{"compound": "L12 NbZn3", "space_group": "Pm-3m", "method": "RPBE + Boltzmann transport", "remark": "the same calculation in r2SCAN missed its lab check", "intrinsic (phonon-limited) resistivity ρ at 295 K [μΩ-cm]": 12.4, "intrinsic (phonon-limited) resistivity ρ at 373 K [μΩ-cm]": 16.0, "intrinsic (phonon-limited) resistivity ρ at 673 K [μΩ-cm]": 29.4}
{"compound": "fluorite-type AuGa2", "method": "r²SCAN+SOC + Boltzmann transport", "remark": "the same calculation in r2SCAN missed its lab check", "intrinsic (phonon-limited) resistivity ρ at 295 K [μΩ-cm]": 11.1, "intrinsic (phonon-limited) resistivity ρ at 373 K [μΩ-cm]": 14.1, "intrinsic (phonon-limited) resistivity ρ at 673 K [μΩ-cm]": 25.5}
{"compound": "LiPdIn2", "space_group": "Fm-3m", "method": "r²SCAN + Boltzmann transport", "remark": "this method missed its lab check", "intrinsic (phonon-limited) resistivity ρ at 295 K [μΩ-cm]": 9.55, "intrinsic (phonon-limited) resistivity ρ at 373 K [μΩ-cm]": 12.1, "intrinsic (phonon-limited) resistivity ρ at 673 K [μΩ-cm]": 22.0}
{"compound": "LiIrAl2", "space_group": "Fm-3m", "method": "r²SCAN+SOC + Boltzmann transport", "remark": "the same calculation in r2SCAN missed its lab check", "intrinsic (phonon-limited) resistivity ρ at 295 K [μΩ-cm]": 11.1, "intrinsic (phonon-limited) resistivity ρ at 373 K [μΩ-cm]": 14.5, "intrinsic (phonon-limited) resistivity ρ at 673 K [μΩ-cm]": 27.0}
{"compound": "B2 RuGa", "space_group": "Pm-3m", "method": "r²SCAN + Boltzmann transport", "remark": "this method missed its lab check", "intrinsic (phonon-limited) resistivity ρ at 295 K [μΩ-cm]": 10.3, "intrinsic (phonon-limited) resistivity ρ at 373 K [μΩ-cm]": 13.1, "intrinsic (phonon-limited) resistivity ρ at 673 K [μΩ-cm]": 23.6}
{"compound": "α-ThSi2-type lanthanum disilicide", "method": "PBEsol + Boltzmann transport", "remark": "the same calculation in r2SCAN missed its lab check", "electrical resistivity due to phonon scattering at 295 K, current along a [μΩ-cm]": 20.6, "phonon-limited electrical resistivity along c at 295 K [μΩ-cm]": 19.1, "orientationally averaged phonon-limited resistivity at 295 K [μΩ-cm]": 20.1}
{"compound": "Y2Rh3Ge", "space_group": "R-3m", "method": "r²SCAN + Boltzmann transport", "remark": "this method missed its lab check", "electrical resistivity due to phonon scattering at 295 K, current along a [μΩ-cm]": 40.1, "phonon-limited electrical resistivity along c at 295 K [μΩ-cm]": 16.2, "orientationally averaged phonon-limited resistivity at 295 K [μΩ-cm]": 26.9}
{"compound": "TaPd", "space_group": "P4/nmm", "method": "PBEsol + Boltzmann transport with electron-phonon scattering", "remark": "the same calculation in r2SCAN missed its lab check", "electrical resistivity due to phonon scattering at 295 K, current along a [μΩ-cm]": 12.9, "phonon-limited electrical resistivity along c at 295 K [μΩ-cm]": 24.2, "electron-phonon resistivity ρe-ph at 295 K (inverse of the orientationally averaged conductivity) [μΩ-cm]": 15.3, "electron mean free path λ at 295 K, from the ρλ product and the phonon-limited resistivity [nm]": 7.52}
{"compound": "NaCl-type tin antimonide", "method": "r²SCAN + Boltzmann transport with electron-phonon scattering", "remark": "this method missed its lab check; without dispersion, so weakly bound layers or chains may lie too far apart; the phonons aren't converged", "intrinsic (phonon-limited) resistivity ρ at 295 K [μΩ-cm]": 10.6, "electron mean free path λ at 295 K, from the ρλ product and the phonon-limited resistivity [nm]": 9.33}
{"compound": "LuPd3", "space_group": "Pm-3m", "method": "PBEsol + Boltzmann transport with electron-phonon scattering", "remark": "the same calculation in r2SCAN missed its lab check", "intrinsic (phonon-limited) resistivity ρ at 295 K [μΩ-cm]": 10.3, "electron mean free path λ at 295 K, from the ρλ product and the phonon-limited resistivity [nm]": 11.7}
{"compound": "anti-CdI2-type dititanium monoxide", "space_group": "P-3m1", "method": "r²SCAN + Boltzmann transport with electron-phonon scattering", "remark": "this method missed its lab check", "electrical resistivity due to phonon scattering at 295 K, current along a [μΩ-cm]": 27.2, "phonon-limited electrical resistivity along c at 295 K [μΩ-cm]": 12.2, "electron-phonon resistivity ρe-ph at 295 K (inverse of the orientationally averaged conductivity) [μΩ-cm]": 19.3, "electron mean free path λ at 295 K, from the ρλ product and the phonon-limited resistivity [nm]": 8.15}
{"compound": "hcp zinc metal", "space_group": "P63/mmc", "method": "r²SCAN + Boltzmann transport", "electrical resistivity due to phonon scattering at 295 K, current along a [μΩ-cm]": 6.58, "phonon-limited electrical resistivity along c at 295 K [μΩ-cm]": 8.41, "orientationally averaged phonon-limited resistivity at 295 K [μΩ-cm]": 7.09}
{"compound": "rock-salt LaSe", "space_group": "Fm-3m", "method": "r²SCAN + Boltzmann transport with electron-phonon scattering", "remark": "this method missed its lab check; without dispersion, so weakly bound layers or chains may lie too far apart", "intrinsic (phonon-limited) resistivity ρ at 295 K [μΩ-cm]": 22.6, "electron mean free path λ at 295 K, from the ρλ product and the phonon-limited resistivity [nm]": 5.45}
{"compound": "hexagonal close-packed osmium", "method": "r²SCAN + Boltzmann transport with electron-phonon scattering", "electrical resistivity due to phonon scattering at 295 K, current along a [μΩ-cm]": 8.42, "phonon-limited electrical resistivity along c at 295 K [μΩ-cm]": 5.64, "electron-phonon resistivity ρe-ph at 295 K (inverse of the orientationally averaged conductivity) [μΩ-cm]": 7.23, "electron mean free path λ at 295 K, from the ρλ product and the phonon-limited resistivity [nm]": 7.73}
{"compound": "beta-lithium aluminide", "space_group": "Fd-3m", "method": "RPBE + Boltzmann transport with electron-phonon scattering", "remark": "the same calculation in r2SCAN missed its lab check", "intrinsic (phonon-limited) resistivity ρ at 295 K [μΩ-cm]": 35.4, "electron mean free path λ at 295 K, from the ρλ product and the phonon-limited resistivity [nm]": 9.04}
{"compound": "Au2Be", "space_group": "I4/mmm", "method": "r²SCAN+SOC + Boltzmann transport", "remark": "the same calculation in r2SCAN missed its lab check", "electrical resistivity due to phonon scattering at 295 K, current along a [μΩ-cm]": 9.58, "phonon-limited electrical resistivity along c at 295 K [μΩ-cm]": 9.93, "orientationally averaged phonon-limited resistivity at 295 K [μΩ-cm]": 9.70}
{"compound": "YNi2Si2", "space_group": "I4/mmm", "method": "r²SCAN + Boltzmann transport", "remark": "this method missed its lab check", "electrical resistivity due to phonon scattering at 295 K, current along a [μΩ-cm]": 20.9, "phonon-limited electrical resistivity along c at 295 K [μΩ-cm]": 11.7, "orientationally averaged phonon-limited resistivity at 295 K [μΩ-cm]": 16.6}
{"compound": "hexagonal rhenium diboride", "method": "r²SCAN+SOC + Boltzmann transport", "remark": "the same calculation in r2SCAN missed its lab check", "electrical resistivity due to phonon scattering at 295 K, current along a [μΩ-cm]": 12.9, "phonon-limited electrical resistivity along c at 295 K [μΩ-cm]": 2.89, "orientationally averaged phonon-limited resistivity at 295 K [μΩ-cm]": 6.00}
{"compound": "δ-tungsten monocarbide", "method": "r²SCAN+SOC + Boltzmann transport", "remark": "the same calculation in r2SCAN missed its lab check", "electrical resistivity due to phonon scattering at 295 K, current along a [μΩ-cm]": 15.7, "phonon-limited electrical resistivity along c at 295 K [μΩ-cm]": 14.2, "orientationally averaged phonon-limited resistivity at 295 K [μΩ-cm]": 15.2}
{"compound": "Pt2Mo-type VNi2", "system": "cell setting with a < b < c", "method": "RPBE + Boltzmann transport with electron-phonon scattering", "remark": "the same calculation in r2SCAN missed its lab check", "electrical resistivity due to phonon scattering at 295 K, current along a [μΩ-cm]": 11.1, "phonon-limited electrical resistivity along b at 295 K [μΩ-cm]": 14.7, "phonon-limited electrical resistivity along c at 295 K [μΩ-cm]": 45.8, "electron-phonon resistivity ρe-ph at 295 K (inverse of the orientationally averaged conductivity) [μΩ-cm]": 16.7, "electron mean free path λ at 295 K, from the ρλ product and the phonon-limited resistivity [nm]": 4.19}
{"compound": "rock-salt zirconium monophosphide", "method": "r²SCAN+SOC + Boltzmann transport", "remark": "the same calculation in r2SCAN missed its lab check; the mean free path is too short for Boltzmann transport to be reliable", "intrinsic (phonon-limited) resistivity ρ at 295 K [μΩ-cm]": 27.8, "intrinsic (phonon-limited) resistivity ρ at 373 K [μΩ-cm]": 35.5, "intrinsic (phonon-limited) resistivity ρ at 673 K [μΩ-cm]": 63.1}
{"compound": "elemental lead (Pb)", "space_group": "Fm-3m", "method": "RPBE + Boltzmann transport", "remark": "the lattice has imaginary phonons at 295 K in one or more functionals", "intrinsic (phonon-limited) resistivity ρ at 295 K [μΩ-cm]": 15.8, "intrinsic (phonon-limited) resistivity ρ at 373 K [μΩ-cm]": 20.0, "intrinsic (phonon-limited) resistivity ρ at 673 K [μΩ-cm]": 36.2}
{"compound": "CaCo2Si2", "space_group": "I4/mmm", "method": "RPBE + Boltzmann transport", "remark": "the same calculation in r2SCAN missed its lab check", "electrical resistivity due to phonon scattering at 295 K, current along a [μΩ-cm]": 14.9, "phonon-limited electrical resistivity along c at 295 K [μΩ-cm]": 9.71, "orientationally averaged phonon-limited resistivity at 295 K [μΩ-cm]": 12.6}
{"compound": "Li2PtGa", "space_group": "F-43m", "method": "RPBE + Boltzmann transport", "remark": "the same calculation in r2SCAN missed its lab check", "intrinsic (phonon-limited) resistivity ρ at 295 K [μΩ-cm]": 9.73, "intrinsic (phonon-limited) resistivity ρ at 373 K [μΩ-cm]": 12.5, "intrinsic (phonon-limited) resistivity ρ at 673 K [μΩ-cm]": 23.0}
{"compound": "elemental potassium (K)", "space_group": "Im-3m", "method": "PBEsol + Boltzmann transport with electron-phonon scattering", "intrinsic (phonon-limited) resistivity ρ at 295 K [μΩ-cm]": 5.97, "electron mean free path λ at 295 K, from the ρλ product and the phonon-limited resistivity [nm]": 36.5}
{"compound": "AlB2-type scandium diboride", "method": "r²SCAN + Boltzmann transport with electron-phonon scattering", "remark": "this method missed its lab check", "electrical resistivity due to phonon scattering at 295 K, current along a [μΩ-cm]": 8.17, "phonon-limited electrical resistivity along c at 295 K [μΩ-cm]": 9.03, "electron-phonon resistivity ρe-ph at 295 K (inverse of the orientationally averaged conductivity) [μΩ-cm]": 8.44, "electron mean free path λ at 295 K, from the ρλ product and the phonon-limited resistivity [nm]": 12.6}
{"compound": "silver subfluoride (Ag2F)", "space_group": "P-3m1", "method": "RPBE + Boltzmann transport with electron-phonon scattering", "remark": "the same calculation in r2SCAN missed its lab check", "electrical resistivity due to phonon scattering at 295 K, current along a [μΩ-cm]": 21.4, "phonon-limited electrical resistivity along c at 295 K [μΩ-cm]": 153, "electron-phonon resistivity ρe-ph at 295 K (inverse of the orientationally averaged conductivity) [μΩ-cm]": 30.0, "electron mean free path λ at 295 K, from the ρλ product and the phonon-limited resistivity [nm]": 7.89}
{"compound": "LaNi2Si", "space_group": "R-3m", "method": "r²SCAN + Boltzmann transport with electron-phonon scattering", "remark": "this method missed its lab check", "electrical resistivity due to phonon scattering at 295 K, current along a [μΩ-cm]": 12.2, "phonon-limited electrical resistivity along c at 295 K [μΩ-cm]": 47.1, "electron-phonon resistivity ρe-ph at 295 K (inverse of the orientationally averaged conductivity) [μΩ-cm]": 16.2, "electron mean free path λ at 295 K, from the ρλ product and the phonon-limited resistivity [nm]": 6.90}
{"compound": "CsCl-type LaTl", "method": "PBEsol + Boltzmann transport with electron-phonon scattering", "remark": "the same calculation in r2SCAN missed its lab check", "intrinsic (phonon-limited) resistivity ρ at 295 K [μΩ-cm]": 66.3, "electron mean free path λ at 295 K, from the ρλ product and the phonon-limited resistivity [nm]": 3.27}
{"compound": "Li2RhAl", "space_group": "F-43m", "method": "PBEsol + Boltzmann transport with electron-phonon scattering", "remark": "the same calculation in r2SCAN missed its lab check", "intrinsic (phonon-limited) resistivity ρ at 295 K [μΩ-cm]": 7.04, "electron mean free path λ at 295 K, from the ρλ product and the phonon-limited resistivity [nm]": 13.5}
{"compound": "L12 ScRh3", "method": "RPBE + Boltzmann transport with electron-phonon scattering", "remark": "the same calculation in r2SCAN missed its lab check", "intrinsic (phonon-limited) resistivity ρ at 295 K [μΩ-cm]": 16.2, "electron mean free path λ at 295 K, from the ρλ product and the phonon-limited resistivity [nm]": 4.69}
{"compound": "YAuPb", "space_group": "F-43m", "method": "PBEsol + Boltzmann transport with electron-phonon scattering", "remark": "the same calculation in r2SCAN missed its lab check; its Fermi surface is small, so slight doping could change this greatly; it has a gap, or nearly one, in some functional, so may be no metal; may not be converged", "intrinsic (phonon-limited) resistivity ρ at 295 K [μΩ-cm]": 170, "electron mean free path λ at 295 K, from the ρλ product and the phonon-limited resistivity [nm]": 24.2}